Task: estimate the DFT-PBEsol result for the (100) surface of YNi2B2C in I4/mmm (3.5 Å film).
Answer: density of states within about 0.2 eV of the Fermi energy 0.513 states/eV per atom

Q: What does DFT-PBE give for SrAg2 in Imma?
A: The density of states within about 0.2 eV of the Fermi energy is 0.361 states/eV per atom.

Q: What does DFT-PBE give for a (0 1 0)-oriented ordered Zr0.25Ti0.75N surface in C2/m (d_slab = 7.6 Å)?
A: The density of states within about 0.2 eV of the Fermi energy is 0.507 states/eV per atom.

Q: What does DFT-PBE give for a film with its surfaces parallel to the (100) planes of Au3In (thickness ≈ 7 Å, Cd substituted for the outermost Au) (remark: doubtful)?
A: The density of states within about 0.2 eV of the Fermi energy is 0.260 states/eV per atom.

Q: What does DFT-r2SCAN give for a (10-10)-oriented Mo3CrN4 surface in P-3m1 (d_slab = 9.7 Å) (remark: doubtful)?
A: The density of states within about 0.2 eV of the Fermi energy is 0.541 states/eV per atom.

Task: estimate the WC result for a (0 0 1)-oriented rocksalt zirconium(III) nitride surface (d_slab = 20.4 Å).
Answer: density of states within about 0.2 eV of the Fermi energy 0.338 states/eV per atom

Task: estimate the DFT-PBE result for Hf2Ni2Al in P4/mbm.
Answer: density of states within about 0.2 eV of the Fermi energy 0.665 states/eV per atom

Q: What does PW91 give for ZrTi2N3 in P-3m1?
A: The density of states within about 0.2 eV of the Fermi energy is 0.355 states/eV per atom.

Task: estimate the BLYP result for a (10-10)-oriented NiAs-type chromium monoselenide surface in P6_3/mmc (d_slab = 6.5 Å) (remark: not the ground state).
Answer: density of states within about 0.2 eV of the Fermi energy 0.350 states/eV per atom, spin polarization P close to the Fermi level 75.88 % and largest on-site spin moment 4.025 μB

Task: estimate the DFT-PBEsol result for a (1 1 0)-oriented CoNiAl2 surface in P4/mmm (d_slab = 6.0 Å).
Answer: density of states within about 0.2 eV of the Fermi energy 0.694 states/eV per atom

Q: What does PW91 give for IrCo2Ni in Pmmm (remark: not the ground state)?
A: The density of states within about 0.2 eV of the Fermi energy is 1.497 states/eV per atom, the average band velocity magnitude at E_F is 2.442 10⁵ m/s, the spin polarization P close to the Fermi level is -33.34 % and the largest on-site spin moment is 1.624 μB.

Task: estimate the RPBE result for a (11-20)-oriented surface of molybdenum monophosphide (MoP) in P-6m2 (d_slab = 4.8 Å) (remark: doubtful).
Answer: density of states within about 0.2 eV of the Fermi energy 0.381 states/eV per atom